When L10 FePt is calculated with PBEsol+DMFT, the largest paramagnetic-state d-shell local moment at long times is 2.672 Bohr magnetons and the maximum short-time (τ = 0) d-shell moment is 2.872 Bohr magnetons.
We ran PBEsol+DMFT on a Si$_\text{Mn}$ center in MnB$_{2}$ (#191) (1 of 8 replaced) (remark: not the ground state) and found that its largest paramagnetic-state d-shell local moment at long times is 1.892 Bohr magnetons and its maximum short-time (τ = 0) d-shell moment is 2.523 Bohr magnetons.